First-principles data

Crystal, Symmetry, System, Theory, Remark, Result
amorphous SiO2 with one OH group per six Si atoms (Si36O75H6 model), -, "one Cl2 molecule, lowest-energy solute site in one amorphous cell, centred 2.83 Å from the nearest atom of the solute-free host, minimum solute–host separation r(Cl–O) = 2.58 Å", PBE0-D3(BJ) on r²SCAN+rVV10 geometries, not checked against measurements; the glass is a bond-switching model, incorporation energy relative to the isolated gas species (negative if bound) -0.32 eV
amorphous-phase CaMgSi2O6, -, "one Ar atom, lowest-energy solute site in one amorphous cell, centred 2.84 Å from the nearest atom of the solute-free host, minimum solute–host separation r(Ar–O) = 2.93 Å", r²SCAN on r²SCAN+rVV10 geometries, not checked against measurements; a learned potential made the glass, incorporation energy relative to the isolated gas species (negative if bound) 0.05 eV
Ni3Si, Pm-3m, Ta on Si's site, DFT (r2SCAN), not checked against measurements, heat of solution of tantalum (references: bulk Ta and bulk Si) 0.73 eV
single interstitial Ir atom in a-AlN, -, "charge +1, Fermi level at the gap centre, ⟨lowest-energy site⟩ averaged over the simulation cells", DD-PBE0 on r²SCAN geometries, not checked against measurements; a learned potential made the glass; the glass settled further in some cells, incorporation energy relative to an isolated Ir atom -4.03 eV
single interstitial Co atom in a-Si4O5N2, -, "charge +1, Fermi level at the gap centre, ⟨lowest-energy site⟩ averaged over the simulation cells", HSE06 on r²SCAN geometries, not checked against measurements; a learned potential made the glass, incorporation energy relative to an isolated Co atom -2.16 eV
ZrSi2 (zirconium disilicide), "Cmcm, no. 63", "Co-for-Zr substitution (CoZr), chemical potentials bounded by the elemental phases or spontaneous vacancy formation, competing compounds not considered", PBEsol on r²SCAN geometries, not checked against measurements, "defect formation energy of dissolved Co, Zr-rich chemical potentials, bulk Co reference 2.95 eV; defect formation energy of dissolved Co, Si-rich chemical potentials, bulk Co reference 0.67 eV"
single interstitial Ir atom in a-Zn2SiO4, -, "charge +1, Fermi level at the gap centre, ⟨lowest-energy site⟩ averaged over the simulation cells", DFT (r2SCAN), not checked against measurements; a learned potential made the glass, heat of solution relative to bulk Ir 2.18 eV; incorporation energy relative to an isolated Ir atom -4.93 eV
WSi2 (tungsten disilicide), "I4/mmm, no. 139", "Sc-for-Si substitution (ScSi), chemical potentials bounded by the elemental phases or spontaneous vacancy formation, competing compounds not considered", PBEsol on r²SCAN geometries, not checked against measurements; may not be converged with the cell's size, "defect formation energy of dissolved Sc, W-rich chemical potentials, bulk Sc reference 0.74 eV; defect formation energy of dissolved Sc, Si-rich chemical potentials, bulk Sc reference 1.41 eV"
single interstitial In atom in a-Ni60Nb40, -, "initially placed in the largest voids and relaxed, averaged over sites", RPBE on r²SCAN geometries, not checked against measurements; a learned potential made the glass, "heat of solution relative to bulk In 1.17 eV; solution energy at the saddle point of the lowest-barrier hop, relative to bulk In 2.52 eV"
AlMo3, "Pm-3n, no. 223", Zr-for-Al substitution (ZrAl), DFT (r2SCAN), not checked against measurements, heat of solution of zirconium (references: bulk Zr and bulk Al) 2.13 eV
WC (tungsten carbide), "P-6m2, no. 187", interstitial vanadium atom, PBEsol on r²SCAN geometries, not checked against measurements, "dissolution energy of V, referenced to bulk V 8.19 eV"
Mo2C (dimolybdenum carbide), "Pbcn, no. 60", In-for-C substitution (InC), optB86b-vdW on r²SCAN geometries, not checked against measurements, "In impurity formation energy, referenced to bulk In and diamond 7.67 eV"
RhSi, Pnma, "Cu on Si's site, rich limits set by the pure elements or spontaneous vacancies, ignoring other compounds", DFT (r2SCAN), not checked against measurements, "defect formation energy of dissolved Cu, Rh-rich chemical potentials, bulk Cu reference 0.81 eV; defect formation energy of dissolved Cu, Si-rich chemical potentials, bulk Cu reference 2.50 eV"
TaTiN2, "I41/amd, no. 141", "Be-for-Ta substitution (BeTa), alloy with an ordered atomic arrangement", DFT (r2SCAN), not checked against measurements, heat of solution of beryllium (references: bulk Be and bulk Ta) 0.22 eV
single interstitial Li atom in a-Ni50Ta50, -, "initially placed in the largest voids and relaxed, averaged over sites", PBEsol on r²SCAN geometries, not checked against measurements; a learned potential made the glass, "heat of solution relative to bulk Li 1.16 eV; solution energy at the saddle point of the lowest-barrier hop, relative to bulk Li 2.34 eV"
single interstitial Sb atom in a-AlN, -, "charge -1, Fermi level at the gap centre, ⟨lowest-energy site⟩ averaged over the simulation cells", DD-PBE0 on r²SCAN geometries, not checked against measurements; a learned potential made the glass, incorporation energy relative to an isolated Sb atom 1.50 eV
single interstitial W atom in a-HfO2, -, "charge +2, Fermi level at the gap centre, ⟨lowest-energy site⟩ averaged over the simulation cells", r²SCAN+rVV10 on r²SCAN geometries, not checked against measurements; a learned potential made the glass, heat of solution relative to bulk W 2.32 eV; incorporation energy relative to an isolated W atom -6.04 eV
OsAl, Pm-3m, "Zn on Al's site, rich limits set by the pure elements or spontaneous vacancies, ignoring other compounds", DFT (r2SCAN), not checked against measurements, "defect formation energy of dissolved Zn, Os-rich chemical potentials, bulk Zn reference 0.94 eV; defect formation energy of dissolved Zn, Al-rich chemical potentials, bulk Zn reference 1.82 eV"
amorphous Y2Si2O7, -, "one Kr atom, at one cell's lowest site, centred 2 Å from the nearest atom of the undisturbed glass, closest contact Kr to O 2.89 Å", r²SCAN on r²SCAN+rVV10 geometries, not checked against measurements; a learned potential made the glass; bonds of the glass change, incorporation energy relative to the isolated gas species (negative if bound) 1.46 eV
Au, Fm-3m, Si on Au's site, PBEsol on r²SCAN geometries, not checked against measurements, "dissolution energy of Si, referenced to bulk Si 0.28 eV"
RuSi (ruthenium monosilicide), "Pm-3m, no. 221", "Na-for-Ru substitution (NaRu), chemical potentials bounded by the elemental phases or spontaneous vacancy formation, competing compounds not considered", DFT (r2SCAN), not checked against measurements, "defect formation energy of dissolved Na, Ru-rich chemical potentials, bulk Na reference 3.20 eV; defect formation energy of dissolved Na, Si-rich chemical potentials, bulk Na reference 2.93 eV"
interstitial Rh atom in organosilicate glass (SiCOH) with 25% CH2 bridges, -, "charge -1, Fermi level at the gap centre, ⟨lowest-energy site⟩ averaged over the simulation cells", DD-PBE0 on r²SCAN geometries, not checked against measurements; the glass is a bond-switching model, incorporation energy relative to an isolated Rh atom 0.42 eV
single Ir atom inserted into the a-Si:H network at 10 at.% H, -, "charge +1, Fermi level at the gap centre, ⟨lowest-energy site⟩ averaged over the simulation cells", DD-PBE0 on r²SCAN geometries, not checked against measurements; a learned potential made the glass; the glass settled further in some cells, incorporation energy relative to an isolated Ir atom -7.85 eV
TiAl, P4/mmm, "interstitial Cl, most stable site, Cl next to 1 Al and 4 Ti, host Al displaced off the lattice sites, Cl taken from HCl with release of H2", PBEsol on rescaled r²SCAN geometries, "not checked against measurements; run without spin, though r2SCAN would give the crystal moments", solution energy without ZPE correction 2.51 eV; ΔE_sol (with r2SCAN ZPE correction) 2.53 eV